Computed values

(H3O)NO3·2H2O (P212121)
functional: r2SCAN+rVV10
mean Bader basin volume (N): 5.4 Å³
mean Bader basin volume (H): 1.5 Å³
mean Bader basin volume (O): 15.9 Å³

LaZrNi$_8$B$_2$ (No. 191)
functional: r2SCAN
absorption of a small sphere in water (400 to 700 nm): 15 μm²/μm³
absorption of a small sphere in water (700 to 1350 nm): 3.9 μm²/μm³

Sr$_6$Zn$_2$Sn (No. 71), 119Sn Mössbauer spectrum
functional: r2SCAN
mean isomer shift against CaSnO3 or SnO2: 1.96 mm/s

W$_2$CoRh (No. 139)
functional: r2SCAN
interband ε2 (3 eV): 24
interband ε2 (5 eV): 13